Computed values

According to HSE06 at r2SCAN's lattice, the Hᵢ defect in cubic Sc₂O₃ (q = -1, point group C3) has a mean distance from H to 3 Sc neighbours (for the defect's H, 80-site cell, one k-point) of 2.085 Å.